Computed values

| Crystal | System | Functional | Remark | Result |
|---|---|---|---|---|
| gaseous AsMe2(iPr) | name: isopropyldimethylarsine | G0W0@ωB97X-D3(BJ)//ωB97X-D3(BJ) | not checked against measurements | binding energy of occupied level 12, counted from the highest, with levels of like energy grouped 22.2 eV; binding energy of occupied level 13, counted from the highest, with levels of like energy grouped 23.1 eV; binding energy of occupied level 14, counted from the highest, with levels of like energy grouped 24.9 eV |
| gaseous BCl2(NHMe) | name: dichloro(methylamino)borane | G0W0@ωB97X-D3(BJ)//ωB97X-D3(BJ) | not checked against measurements | binding energy of occupied level 12, counted from the highest, with levels of like energy grouped 22.9 eV; binding energy of occupied level 13, counted from the highest, with levels of like energy grouped 25.1 eV; binding energy of occupied level 14, counted from the highest, with levels of like energy grouped 25.9 eV; binding energy of occupied level 15, counted from the highest, with levels of like energy grouped 28.7 eV |